Simulation summary

At the r2SCAN meta-GGA level, Bi2Ti4O11 (0 1 0) (C2/m, No. 12) (Bi2Ti4O11-terminated, with Bi2Ti4O11 beneath) shows a tensile surface stress τ averaged over in-plane directions of 0.6 N/m.